According to r2SCAN on HSE06 geometries, a vacancy of As next to interstitial H in zinc-blende GaAs [F-43m] (charge -1, spin 1/2, about C1 symmetry) (remark: this charge is never the stable one) has a spin population summed over all As atoms of 0.37 electrons, a spin population summed over all Ga atoms of 0.57 electrons and a spin population summed over all H atoms of 0.06 electrons.
According to r2SCAN on HSE06 geometries, As_{N} in beta-Si3N4 (-3 charge state, spin-1/2, at the N site with 3 Si neighbors at an average distance of 1.74 Å, near-C1 symmetry) (remark: this charge is never the stable one) has a spin population summed over all As atoms of 0.24 electrons, a spin population summed over all N atoms of 0.27 electrons and a spin population summed over all Si atoms of 0.50 electrons.
At the DD-PBE0 on HSE06 geometries level, As_{i} in diamond cubic Si [Fd-3m] (0 charge state, S = 1/2, symmetry close to Cs) shows a spin population summed over all As atoms of 0.38 electrons and a spin population summed over all Si atoms of 0.62 electrons.
According to r2SCAN on HSE06 geometries, the (As_{C} + V_{C}) complex in cubic diamond (C) (+1 charge state, S = 1, nearly D3d) has a spin population summed over all As atoms of -0.02 electrons and a spin population summed over all C atoms of 2.02 electrons.
According to PBEsol on HSE06 geometries, the (As_{Si} + H_{i}) complex in alpha-quartz SiO2 (+1 charge state, S = 1/2, symmetry close to C1) (remark: this charge is never the stable one) has a spin population summed over all As atoms of 0.36 electrons, a spin population summed over all H atoms of 0.02 electrons, a spin population summed over all O atoms of 0.60 electrons and a spin population summed over all Si atoms of 0.01 electrons.
According to hybrid DFT (HSE06), As on Si's site next to N on C's site in 4H-SiC [P63mc] (4H polytype, charge +1, spin 1/2, on the hexagonal site of C and the quasi-cubic site of Si, about Cs symmetry) has a spin population summed over all As atoms of 0.39 electrons, a spin population summed over all C atoms of 0.23 electrons, a spin population summed over all N atoms of 0.24 electrons and a spin population summed over all Si atoms of 0.14 electrons.
At the r2SCAN on HSE06 geometries level, As_{Hf} in monoclinic HfO2 (-2 charge state, S = 1/2, symmetry close to C1) (remark: this charge is never the stable one) shows a spin population summed over all As atoms of 0.60 electrons, a spin population summed over all Hf atoms of 0.07 electrons and a spin population summed over all O atoms of 0.33 electrons.